DFT results

compound & space group & method & total energy with respect to the I-4m2-ordered phase [meV atom⁻¹] \\
\hline
orthorhombic GeSc2Te4 & Cmme, orthorhombic & DFT (LDA) & 7.568 \\